First-principles data

## Ti2AlN (P63/mmc), B trapped at a vacancy of N
r2SCAN+rVV10 on rescaled r2SCAN geometries results
remark: not checked against measurements
log10 of the vacancies per host atom needed to trap half of the B (100 °C): -37.7
log10 of the vacancies per host atom needed to trap half of the B (400 °C): -20.9
log10 of the vacancies per host atom needed to trap half of the B (800 °C): -13.1